[PBEsol] O transport along the (10-11)/[1-210] symmetric tilt grain boundary in hexagonal close-packed Ru (remark: the same calculation in r2SCAN missed its lab check): E_seg relative to the most stable bulk Ru site (negative = bound) = -0.88 eV